First-principles data

- adsorbate-free Pt(111), one impact of a neutral 6.8 eV Xe atom, incident at 30° from the normal, on a line that passes 1.75 Å from Pt at the top and 1.50 Å from Pt at the top, slab at 0 K: r2SCAN molecular dynamics (remark: one trajectory, not a mean) kinetic energy of the remaining atoms at the end of the simulation (420 fs) 1.37 eV, rise in the system's potential energy when the run ends at 420 fs 1.54 eV, energy transferred to the surrounding solid, modelled by damping, over the full 420 fs trajectory 0.99 eV